According to optB88-vdW//rev-vdW-DF2, the reaction Ti(CH3)2(Cp)* → Ti(CH3)(Cp)* + CH3* on Al-terminated Al3Ti(110) (remark: this method puts whole depositions too far uphill) has a reaction energy relative to isolated adsorbed species, without coadsorbate interactions of -0.08 eV.